Formula	Symmetry	Functional	Calculated minimum direct band gap (G0W0+SOC) [eV]	Calculated difference between the direct and fundamental band gaps (G0W0+SOC) [eV]
HgIn2Te3Se	P1	G0W0@r2SCAN (with r2SCAN's spin-orbit coupling added)	1.22	0.00
CoSc(BO3)2	R-3	G0W0@r2SCAN	3.54	0.12
Ca2Mg2(CN2)N2	P63/mmc	G0W0@r2SCAN	4.67	0.00
thortveitite-type indium disilicate	-	G0W0@r2SCAN (with r2SCAN's spin-orbit coupling added)	5.81	0.06
LiInP2	P-421m	G0W0@r2SCAN (with r2SCAN's spin-orbit coupling added)	2.49	0.64
PbSn3O8	C222	G0W0@r2SCAN (with r2SCAN's spin-orbit coupling added)	2.84	0.04
ordered In0.5Al0.5N	Pna21	G0W0@r2SCAN (with r2SCAN's spin-orbit coupling added)	3.07	0.00
BePt2S3	I-4m2	G0W0@r2SCAN (with r2SCAN's spin-orbit coupling added)	1.97	0.29
ordered Ga0.75Al0.25N	I-42m	G0W0@r2SCAN (with r2SCAN's spin-orbit coupling added)	4.01	0.00
cadmium telluride	R3m	G0W0@r2SCAN (with r2SCAN's spin-orbit coupling added)	1.64	0.00
orthorhombic SrPbO3	Pnma	G0W0@r2SCAN (with r2SCAN's spin-orbit coupling added)	1.55	0.00
KAu3SnSi2Te6	P312	G0W0@r2SCAN (with r2SCAN's spin-orbit coupling added)	1.65	0.39
molybdenum difluoride dioxide	R32	G0W0@r2SCAN (with r2SCAN's spin-orbit coupling added)	6.32	0.37
magnesium germanium nitride	I-42d	G0W0@r2SCAN (with r2SCAN's spin-orbit coupling added)	4.43	0.00
NH4LiZnBr4	Pna21	G0W0@r2SCAN (with r2SCAN's spin-orbit coupling added)	6.73	0.00
BeAl2S4	Fd-3m	G0W0@r2SCAN	3.87	0.05
ZnGeN2	Pna21	G0W0@r2SCAN (with r2SCAN's spin-orbit coupling added)	3.19	0.00
ZnAlSbTe	R3m	G0W0@r2SCAN (with r2SCAN's spin-orbit coupling added)	2.06	0.00
ordered InSb0.25P0.75	P-4m2	G0W0@r2SCAN (with r2SCAN's spin-orbit coupling added)	0.59	0.00
AlGeO3	C2/m	G0W0@r2SCAN (with r2SCAN's spin-orbit coupling added)	7.35	0.30
Li7I8	Cm	G0W0@r2SCAN (with r2SCAN's spin-orbit coupling added)	3.87	0.38
Zn5BeSe4Br4	P-42m	G0W0@r2SCAN (with r2SCAN's spin-orbit coupling added)	4.10	0.00
K4BC7SCl	P3m1	G0W0@r2SCAN	1.06	0.58
K2BiNbO6	Fm-3m	G0W0@r2SCAN (with r2SCAN's spin-orbit coupling added)	2.42	0.04